At the r2SCAN level, monoclinic NaPS<sub>2</sub> (#15) shows a directionally averaged hole effective mass (harmonic mean) of 1.178 mₑ.